AgAu3O4 in P-1, P-1 order with 57% unlike pairs by SevenNet-0 (machine-learned potential) → energy relative to the P-1 order with 46% unlike pairs 11.05 meV/atom